Q: What does DFT-r2SCAN give for a neutral missing In atom (next to 3 Ag, 3 Au and 6 In) in Au5Ag4In3 (space group Cm) (simulation box of 36 atoms) (remark: doubtful: a label or description may not fit the structure that was computed)?
A: The avg. 1NN radial relaxation around the defect (+ outward, − inward) is -0.121 Å.

Task: estimate the DFT-r2SCAN result for Mg3Y3Rh2Zn (space group P31m).
Answer: density of states within about 0.4 eV of the Fermi energy 0.627 states/eV per atom

Q: What does DFT-HSE06 give for TaTi2Fe3As3 (space group Amm2)?
A: The density of states within about 0.4 eV of the Fermi energy is 0.327 states/eV per atom and the energy relative to the composition-weighted average of TiFeAs and TaFeAs in their P-62m forms is 67.88 meV/atom.

Q: What does DFT-PBEsol give for the (100) surface of W2NiP3 (space group C2/m) (18.2 Å film)?
A: The E_surf is 2.12 J/m^2.

Task: estimate the DFT-PBEsol result for the (10-11) surface of MnSn (space group P6/mmm) (slab thickness = 4.2 Å).
Answer: work function 4.15 eV

Task: estimate the EAM (force field) result for the (10-10) surface of ZrPdAg (space group P6_3/mmc) (slab thickness = 12.3 Å).
Answer: E_surf 1.80 J/m^2

Task: estimate the r²SCAN-L result for a nanosheet of WSnS2Se2 (space group Cm) (1-layer) (remark: doubtful: it includes the strain energy of another functional's geometry).
Answer: formation energy -0.28 eV atom⁻¹

Task: estimate the DFT-HSE06 result for the (100) surface of BeHg2Te3 (space group Cmc2_1) (slab thickness = 6.5 Å).
Answer: ⟨dNN⟩ 2.558 Å, slab thickness between the outermost nuclei 4.300 Å and minimum distance between any two atoms 2.450 Å

Task: estimate the DFT-HSE06 result for the (001) surface of VOF (space group P4_12_12) (slab thickness = 9.1 Å).
Answer: maximum atom-resolved spin moment 1.648 Bohr magnetons

Q: What does rVV10 give for a nanosheet of CuZnBi (space group Cmcm) (2L) (remark: doubtful: the k-mesh, or the interpolation on it, may be too coarse)?
A: The cleavage energy Ecl is 0.51 J/m^2.

Task: estimate the DFT-r2SCAN result for a neutral Sn vacancy (site 2 of 2) in CuGaSn3O8 (space group Cm) (26-atom cell).
Answer: density of states within about 0.4 eV of the Fermi energy 0.266 states/eV per atom

Task: estimate the rVV10 result for a nanosheet of BiSbSe3 (space group Pmn2_1) (3L).
Answer: directionally averaged hole effective mass (harmonic mean) 0.672 m0

Task: estimate the rev-vdW-DF2 result for neutral Li in an interstitial position in Sc2GeSe4 (space group R3m) (28-site supercell, all Δμ = 0 relative to the elemental phases) (remark: doubtful: it includes the strain energy of another functional's geometry).
Answer: ΔEf -1.76 eV

Q: What does r²SCAN-L give for CrCo (space group Pmma) (remark: doubtful: it includes the strain energy of another functional's geometry)?
A: The formation energy is 0.14 eV atom⁻¹.

Q: What does DFT-PBEsol give for the (100) surface of Ta8V (space group I4/mmm) (slab thickness = 9.7 Å)?
A: The density of states within about 0.2 eV of the Fermi energy is 0.870 states/eV per atom.

Task: estimate the DFT-HSE06 result for a neutral Ti-on-Zr antisite in CrTi2ZrN4 (space group P4/mmm) (simulation box of 32 atoms) (remark: doubtful).
Answer: total spin moment ms of the cell 11.83 Bohr magnetons